Simulation summary

intermetallic ZrFeIr [No. 74]; Meep, on r2SCAN; extinction ratio of the wire grid at 365 nm: 32.8 dB; transmission of the wire grid at 365 nm: 66 %
Tm₂CO [No. 15]; Meep, on r2SCAN; extinction ratio of the wire grid at 365 nm: 12.1 dB; transmission of the wire grid at 365 nm: 71 %
intermetallic Ba₃Tl₄Pb₇ [No. 12]; Meep, on r2SCAN; extinction ratio of the wire grid at 365 nm: 27.3 dB; transmission of the wire grid at 365 nm: 71 %
NbSe5 [Cmcm]; Meep, on r2SCAN; extinction ratio of the wire grid at 365 nm: 21.0 dB; transmission of the wire grid at 365 nm: 69 %